First-principles data

crystal & space group & system & functional & result \\
\hline
defect chalcopyrite Ga$_2$CdTe$_4$ & I$\bar{4}$, no. 82 & neutral cadmium vacancy (V$_{Cd}$), 35-atom supercell & PBEsol & mean outward shift of the defect site's first shell of neighbours -0.384 Å; largest shift of a host atom 0.417 Å \\
ordered Ta$_{0.5}$Nb$_{0.5}$C & R$\bar{3}$m, no. 166 & neutral tantalum vacancy (V$_{Ta}$), 28-atom supercell & PBEsol & mean outward shift of the defect site's first shell of neighbours 0.044 Å; largest shift of a host atom 0.108 Å \\
TaSiC$_2$ & P3m1, no. 156 & neutral silicon vacancy (V$_{Si}$) (site 3 of 3), 36-atom supercell & PBEsol & mean outward shift of the defect site's first shell of neighbours 0.320 Å; largest shift of a host atom 0.373 Å \\
PbGe2SeTe2 & P3m1 & neutral Se-on-Te antisite (6-fold site), 24-atom cell & r2SCAN & mean outward shift of the defect site's first shell of neighbours -0.069 Å; largest shift of a host atom 0.133 Å \\
CuPt-type In$_{0.5}$Ga$_{0.5}$P & - & neutral gallium vacancy (V$_{Ga}$), 28-atom supercell & r2SCAN & mean outward shift of the defect site's first shell of neighbours -0.668 Å; largest shift of a host atom 2.249 Å \\
SiC & Imm2, no. 44 & neutral carbon vacancy (V$_{C}$) (site 3 of 3), 30-atom supercell & PBE & mean outward shift of the defect site's first shell of neighbours 0.084 Å; largest shift of a host atom 0.427 Å \\
NbP & P$\bar{6}$m2, no. 187 & neutral phosphorus vacancy (V$_{P}$), 36-atom supercell & PBEsol & mean outward shift of the defect site's first shell of neighbours 0.003 Å; largest shift of a host atom 0.032 Å \\
ordered Cd$_{0.6}$Zn$_{0.4}$S$_{0.8}$Se$_{0.2}$ & Cm, no. 8 & neutral sulfur vacancy (V$_{S}$) (site 2 of 4), 30-atom supercell & PBE & mean outward shift of the defect site's first shell of neighbours 0.037 Å; largest shift of a host atom 0.811 Å \\
delta-MoN & P6$_3$mc, no. 186 & neutral molybdenum vacancy (V$_{Mo}$) (site 1 of 2), 32-atom supercell & PBEsol & mean outward shift of the defect site's first shell of neighbours -0.002 Å; largest shift of a host atom 0.129 Å \\
Sn2GeSi7 & Cm & neutral Ge-on-Sn antisite (next to 1 Ge and 3 Si), 30-atom cell & r2SCAN & mean outward shift of the defect site's first shell of neighbours -0.135 Å; largest shift of a host atom 0.139 Å \\
ordered Ga$_{1.5}$Al$_{0.5}$O$_3$ & R3, no. 146 & neutral gallium vacancy (V$_{Ga}$) (site 1 of 3), 40-atom supercell & PBE & mean outward shift of the defect site's first shell of neighbours 0.174 Å; largest shift of a host atom 0.346 Å \\
Mg6CdZnO8 & P4/mmm & neutral Mg vacancy (site 3 of 3), 32-atom cell & PBE & mean outward shift of the defect site's first shell of neighbours 0.151 Å; largest shift of a host atom 0.236 Å \\
MoW3S8 & Imm2 & neutral W vacancy (site 2 of 2), 24-atom cell & PBE+D3(BJ) & mean outward shift of the defect site's first shell of neighbours -0.010 Å; largest shift of a host atom 0.422 Å \\
NbHfCN & P4/mmm, no. 123 & neutral nitrogen vacancy (V$_{N}$), +1.5% biaxial epitaxial strain on (001) (ordered-phase indexing), 32-atom simulation cell & PBEsol & mean outward shift of the defect site's first shell of neighbours 0.051 Å; largest shift of a host atom 0.070 Å \\
VNb2TaO8 & Cmm2 & neutral O vacancy (site 4 of 4), 24-atom cell & r2SCAN & mean outward shift of the defect site's first shell of neighbours 0.062 Å; largest shift of a host atom 0.192 Å \\
ordered W$_{0.5}$Mo$_{0.5}$SSe & P3m1, no. 156 & neutral selenium vacancy (V$_{Se}$) (site 2 of 4), 36-atom supercell & r²SCAN+D3(BJ) & mean outward shift of the defect site's first shell of neighbours -0.064 Å; largest shift of a host atom 0.071 Å \\
Cr3Si-type PtNb$_3$ & - & neutral niobium-on-platinum antisite defect (Nb$_{Pt}$), 32-atom supercell & PBEsol & mean outward shift of the defect site's first shell of neighbours 0.011 Å; largest shift of a host atom 0.015 Å \\
Ga$_3$In$_3$P$_2$Sb$_4$ & P2, no. 3 & neutral phosphorus vacancy (V$_{P}$) (site 2 of 2), 24-atom supercell & PBE & mean outward shift of the defect site's first shell of neighbours 0.151 Å; largest shift of a host atom 0.760 Å \\
PdPt$_3$Si$_4$ & Pm, no. 6 & neutral silicon vacancy (V$_{Si}$) (site 1 of 4), 32-atom supercell & PBEsol & mean outward shift of the defect site's first shell of neighbours -0.010 Å; largest shift of a host atom 0.159 Å \\
B$_3$NP$_2$ & Imm2, no. 44 & neutral boron-on-phosphorus antisite defect (B$_{P}$), 30-atom supercell & r2SCAN & mean outward shift of the defect site's first shell of neighbours -0.121 Å; largest shift of a host atom 0.193 Å \\
OsSe2 & Pa-3 & neutral Se vacancy, 24-atom cell & r2SCAN & mean outward shift of the defect site's first shell of neighbours 0.004 Å; largest shift of a host atom 0.290 Å \\
ordered In$_{0.75}$Ga$_{0.25}$Se$_{0.75}$S$_{0.25}$ & P3m1, no. 156 & neutral indium-on-selenium antisite defect (In$_{Se}$) (site 1 of 3), 32-atom supercell & PBE+D3(BJ) & mean outward shift of the defect site's first shell of neighbours -0.099 Å; largest shift of a host atom 0.103 Å \\
MgAl2 & I4/mmm & neutral Al vacancy, 27-atom cell & r2SCAN & mean outward shift of the defect site's first shell of neighbours -0.018 Å; largest shift of a host atom 0.090 Å \\
ordered Mg$_{0.2}$Cd$_{0.4}$Zn$_{0.4}$S & Cm, no. 8 & neutral cadmium-on-zinc antisite defect (Cd$_{Zn}$) (site 1 of 2), 30-atom supercell & PBEsol & mean outward shift of the defect site's first shell of neighbours 0.153 Å; largest shift of a host atom 0.174 Å \\
CuPt-type In$_{0.5}$Ga$_{0.5}$As & - & neutral indium-on-gallium antisite defect (In$_{Ga}$), 28-atom supercell & r2SCAN & mean outward shift of the defect site's first shell of neighbours 0.139 Å; largest shift of a host atom 0.139 Å \\
α-cristobalite SiO$_2$ & - & neutral oxygen vacancy (V$_{O}$), 24-atom supercell & PBE & mean outward shift of the defect site's first shell of neighbours -0.293 Å \\
Nb$_2$TaN$_3$ & P$\bar{6}$m2, no. 187 & neutral niobium vacancy (V$_{Nb}$), (0001)-oriented, in-plane biaxial strain of +1.5%, supercell size 24 atoms & PBEsol & mean outward shift of the defect site's first shell of neighbours 0.098 Å; largest shift of a host atom 0.119 Å \\
ordered In$_{0.25}$Ga$_{0.125}$Al$_{0.625}$N & P3m1, no. 156 & neutral nitrogen vacancy (V$_{N}$) (site 7 of 8), 48-atom supercell & PBE & mean outward shift of the defect site's first shell of neighbours 0.025 Å; largest shift of a host atom 0.082 Å \\
Ga3P2As & P3m1 & neutral As-on-P antisite (site 2 of 2), 24-atom cell & PBEsol & mean outward shift of the defect site's first shell of neighbours 0.058 Å; largest shift of a host atom 0.080 Å \\
rhombohedral Sb2Se3 & R-3m & neutral Sb vacancy, 35-atom cell & PBE+D3(BJ) & mean outward shift of the defect site's first shell of neighbours -0.003 Å; largest shift of a host atom 0.123 Å \\
In3Al2As2Sb3 & Imm2 & neutral Sb-on-In antisite (site 2 of 3), 30-atom cell & PBE & mean outward shift of the defect site's first shell of neighbours 0.114 Å; largest shift of a host atom 0.162 Å \\
WSiC$_2$ & P3m1, no. 156 & neutral carbon-on-tungsten antisite defect (C$_{W}$) (site 2 of 2), 32-atom supercell & PBE & mean outward shift of the defect site's first shell of neighbours -0.428 Å; largest shift of a host atom 0.577 Å \\